First-principles data

Formula; System; Functional; Remark; log10 of the uptake rate ratio of Ru(0001) to Si₃N₄ at 150 °C; log10 of the uptake rate ratio of Ru(0001) to Si₃N₄ at 250 °C; log10 of the uptake rate ratio of Ru(0001) to Si₃N₄ at 350 °C
Ru(0001) (bare) against a-Si₃N₄ terminated by NH₂ at 4.3 per nm² and NH at 4.3 per nm²; "initial uptake of bis(ethylcyclopentadienyl)ruthenium after the inhibitor 1-hexyne (100 Pa; a full layer wherever it stays), p_precursor = 10 Pa"; transition-state theory on rev-vdW-DF2//r²SCAN+rVV10 (no better than guessing on published processes); "this method missed its lab check on sticking probabilities; first steps on ideal surfaces, not a film's selectivity; one patch of a glass that a learned potential made; the slab has a lower form; this approach missed its lab check on selectivity; uptake on Ru(0001) is rough; uptake on Si3N4 is rough"; -39.6; -32.1; -26.9